DFT results

* InSbTe3 in R3m, sheet, 3 layers: PBEsol+D3(BJ) (remark: doubtful) work function 4.6 eV
* VW2Si6(001) slab in Fmmm, No. 69, 13.6 Å film: WC work function 4.3 eV
* Sc2Pt3Si2, (010) film, about 9 Å thick, with Zr for the outermost Sc: PBEsol work function 4.1 eV
* Ag2CuAl(11-20) slab in P3m1, No. 156, 5.7 Å film: PBEsol work function 4.2 eV
* Y2BiO2(100) slab in I4/mmm, No. 139, 3.9 Å film: LDA work function 4.9 eV
* CuSn4(010) slab in Ccce, No. 68, 6.0 Å film: PBE+D3(BJ) work function 3.8 eV
* B19 WIr(100) slab in Pmma, No. 51, 11.1 Å film: PBEsol work function 5.1 eV
* NiZnSn2(11-20) slab in P-3m1, No. 164, 6.2 Å film: LDA work function 4.7 eV
* ordered NiGe0.5Si0.5(010) slab in Pmc2_1, No. 26, 16.9 Å film: PBEsol work function 4.4 eV
* NbRu2Al(110) slab in Fm-3m, No. 225, 8.7 Å film: optB88-vdW work function 4.8 eV
* AgCu(001) slab in C2/m, No. 12, 4.3 Å film: PBEsol (remark: doubtful) work function 4.6 eV
* fluorite-type CoSi2(311) slab in Fm-3m, No. 225, 6.4 Å film: PBEsol work function 4.8 eV [experimental value: CoSi2 (Fm-3m): work function = 4.4 eV]
* HfGe2(001) slab in Cmcm, No. 63, 3.7 Å film: LDA work function 4.5 eV
* VNbN2(110) slab in Cmc2_1, No. 36, 3.9 Å film: PBE work function 2.8 eV
* ordered Hf0.75Ti0.25Se2 in C2/m, No. 12, sheet, 2 layers: PBE+D3(BJ) work function 5.3 eV
* NbMo(100) slab in Cmmm, No. 65, 9.7 Å film: WC work function 3.8 eV